First-principles data

1. one absorbed water molecule (undissociated or split into a hydroxyl pair) in amorphous InGaZnO4 prepared at a cooling rate of 3 K/ps, at a site beside a void where it rests at charge 0 as a whole molecule, with O bonded to Zn at 2.08 Å: r²SCAN (remark: a learned potential made the glass; not checked against measurements, and a related check on crystals missed; one site in one model) energy of two hydroxyls relative to the intact molecule 0.23 eV
2. Ge(100)-(2×1), with one H on each dimer atom, reaction Ge-H* + SiMe3(NMe2) → Ge-NMe2* + SiHMe3 (ligand's swap with surface hydrogen), 1.28 nm² cell: HSE06-D3(BJ)//r2SCAN+rVV10 (remark: not checked against measurements) pre-reaction adsorption energy, negative when bound -0.56 eV, reaction energy after desorption of the gaseous product, relative to the separated reactants 0.31 eV, reaction energy from separated reactants to adsorbed products, before desorption -0.07 eV, desorption energy E_des (gaseous product) 0.38 eV
3. shorted ferroelectric capacitor with P4mm BaTiO3(001) meeting the terminal Ru plane of RuAl(001) at both interfaces, BaO-terminated film of 17 cation planes, RuAl electrodes (CsCl structure) coherently strained to the film, sharp interfaces, monodomain: LDA on r2SCAN+rVV10 geometries (remark: not checked against measurements; the electrode is strained by up to 5.9%; carriers spilled into the film in r2SCAN+rVV10, so barriers and fields reflect a pinned band edge, not the interface) out-of-plane internal field E_int in the film (positive if parallel to the polarization) -0.5 MV/cm
4. an isolated pair of neutral Cr and Nb atoms, lowest electronic state found, classical scattering by the repulsive part of the potential, Cr striking Nb at rest, by laboratory energy: scalar-relativistic r2SCAN (remark: not checked against measurements) nuclear stopping cross-section S_n(E) at E = 156 eV 253 eV Å², nuclear stopping cross-section S_n(E) at E = 468 eV 501 eV Å², nuclear stopping cross-section S_n(E) at E = 1560 eV 958 eV Å², nuclear stopping cross-section S_n(E) at E = 4679 eV 1470 eV Å²
5. otherwise H-covered Si(001)-2×1, reaction H2O(g) → OH* + H* (dissociative adsorption) at neighbouring atoms of two dimers in one row (bare Si and bare Si), 2.36 nm² cell: r2SCAN+rVV10 d(O–Si) at the TS (bond formed) 1.84 Å, d(H–Si) at the TS (bond formed) 2.02 Å, d(O–H) at the TS (bond cleaved) 1.16 Å, lower-bound estimate of the transition structure's imaginary frequency 686 1/cm
6. orthorhombic GeSe, substitutional Li on the Ge site: r2SCAN+rVV10 with HSE06 band edges (remark: this method missed its lab check) upper limit of the stable charge-state range 0.00 e, lowest stable defect charge state -1 e
7. two-atom system of uncharged O and Hf in free space, most stable electronic state found, E = 0 for the dissociated atoms: scalar-relativistic MP2 (remark: not checked against measurements) pair interaction energy at an interatomic distance of 0.2 Å 9071.8 eV, pair interaction energy at an interatomic distance of 0.25 Å 5532.3 eV, pair interaction energy at an interatomic distance of 0.3 Å 3590.2 eV, pair interaction energy at an interatomic distance of 0.35 Å 2396.2 eV, pair interaction energy at an interatomic distance of 0.4 Å 1642.9 eV, pair interaction energy at an interatomic distance of 0.45 Å 1160.4 eV
8. solid Al(C2H6Te)Br3 (C2H6Te has SMILES C[Te]C), molecular crystal, space group Pbcm, 4 formula units per primitive cell: rev-vdW-DF2 average Al–Br bond length 2.315 Å, average Al–Te bond length 2.718 Å, shortest non-bonded Br...H distance between molecules 2.95 Å, shortest non-bonded Br...C distance between molecules 3.62 Å, intermolecular d_min(C···C) 3.58 Å, shortest non-bonded Te...Al distance between molecules 4.16 Å